DFT results

Calculations on Ba4SnSiSe8 (Pm) (on the lattice of Ba4SnSiS8) with HISS yield a computed smallest direct gap of 2.662 eV.
With r2SCAN+rVV10, we obtain for monoclinic PtSeSO₈ (#8) (biaxially strained by +1.6% in the (010) plane, cell otherwise fixed) a computed smallest direct gap of 2.274 eV.